Compound	Space group	System	Method	Remark	Result
TaNb3N4	C2/c, #15	-	r²SCAN	-	ρ 10.05 g/cm3; average nearest-neighbor distance ⟨d_NN⟩ 2.200 Å; lattice parameter a 5.931 Å; b 10.28 Å; unit-cell edge length c 6.329 Å; interaxial angle β in the conventional cell 117.9 deg
C22H24S2	P-1	-	r²SCAN+rVV10	-	calculated bandgap 2.80 eV
WP	I41md, #109	-	HSE06	doubtful: it includes the strain energy of another functional's geometry	energy relative to the Pnma phase 13.95 meV/atom
Pt2S3	R-3m, #166	under 1.5 GPa	rev-vdW-DF2	-	N(E) within ~0.2 eV of E_F 0.249 states/eV per atom
RuMo3	P21/m, #11	-	PET-OMat-S (machine-learned potential)	-	average volume per atom 15.5 Å^3/atom
Cs2FeF5	P4/mmm	-	PBEsol	-	K_0 24 GPa
IrCo4Ni2	R3m, #160	-	r²SCAN	-	N(E) within ~0.2 eV of E_F 0.903 states/eV per atom; degree of spin polarisation around E_F -56.80 %; largest on-site spin moment 1.916 μB
BaSr2Mg3O6	C2, #5	under +4.5% shear between [100] and [010]	r²SCAN	-	direction-averaged hole mass m_h (harmonic mean) 2.918 m0; total energy per atom referenced to zero strain 4.218 meV/atom; shear stress 1.895 GPa
Cd2SSe	P3m1, #156	-	Stillinger-Weber (force field)	-	average volume per atom 26.2 Å^3/atom
Ti5Co4Al	P4/mmm, #123	(110) in-plane biaxial strain of -3%	WC	doubtful	N(E) within ~0.2 eV of E_F 1.082 states/eV per atom
Mn6Te5S	R3	-0.8% uniaxial strain along [11-20]	PBEsol+DMFT	-	largest persistent d-electron local moment in the paramagnet 4.775 μB; instantaneous d-shell moment (maximum over sites) 4.798 μB
Ta3Cu2	I4/mmm, #139	-	MACE-MPA-0 (machine-learned potential)	without LO-TO splitting	highest-frequency Γ mode without LO–TO splitting 170 cm-1